Calculated properties

Ga2PSb in Pmc21
functional: r2SCAN
formation energy: -0.3 eV per atom

trigonal AuBiCuIn in P3m1
functional: rev-vdW-DF2
remark: doubtful: it includes the strain energy of another functional's geometry
formation energy: 0.0 eV per atom